r²SCAN+rVV10 predicts that Hf4NiPd7Sn4 [P-43m] (remark: doubtful: the cell and its end members may not have kept one structure) has an energy of mixing from HfPd2Sn and HfNi2Sn in the Fm-3m structure of 10.13 meV/atom.